Crystal; Symmetry; Method; Density of states within about 0.4 eV of the Fermi energy [states/eV per atom]
V7Ge; Pm-3; vdW-DF2; 1.060